Task: estimate the RPBE//rev-vdW-DF2 result for Ta(NH₃)Cl₅_ads → Ta(HCl)(NH₂)Cl₄_ads on TaN(101̄1) (ε phase, N surface termination) (remark: only an estimate, as no saddle converged; the top lies below the separated reactants or products).
Answer: activation barrier from the adsorbed reactant 2.03 eV